Calculated properties

| Formula | Symmetry | System | Functional | Result |
|---|---|---|---|---|
| Ag$_2$HfCl$_6$ | - | neutral Ag vacancy in a sheet, cell size N$_{atoms}$ = 36 | hybrid DFT (HSE06) | EA 7.8 eV |
| BaCuO$_2$ | P3$_1$21, no. 152 | (10$\bar{1}$0) surface, 16.3 Å thick film | DFT (PBEsol) | workfunction 3.9 eV |